Calculated properties

Ta (Im-3m, No. 229), random distribution of Cu on the Ta sublattice, concentration of 12.0 per 100 host sites, no thermal vibrations, isotropic average by LDA + Kubo-Greenwood on PBEsol geometries → electrical resistivity in the T → 0 limit 51.7 μΩ-cm, concentration-normalised residual resistivity of the defects 4.3 μΩ cm per % of sites
intermetallic RuAl (Pm-3m, No. 221), chemical (antisite) disorder, LRO parameter S = 0.75 (S = 1 ordered, S = 0 random), ferromagnetic starting moments, static lattice, direction-averaged, two-current model with spin channels in parallel by PBEsol + Kubo-Greenwood (remark: not checked against measurements; spin mixing could raise it) → electrical resistivity in the T → 0 limit 163 μΩ-cm